H(1 ML, fcc hollows)/Ru(0001) vs. amorphous SiO2 with 4.1 OH nm⁻², initial uptake of tricarbonyl(trimethylenemethane)ruthenium with no inhibitor, partial pressure of the precursor: 10 Pa by transition-state theory on r²SCAN+rVV10 (no better than guessing on published processes) (remark: this method missed its lab check on sticking probabilities; first steps on ideal surfaces, not a film's selectivity; one patch of a glass that a learned potential made; the reference surface relaxed to a lower form; the slab has a lower form; this approach missed its lab check on selectivity) -> log10 of the uptake rate on H-covered Ru over that on SiO2 at 150 °C -8.2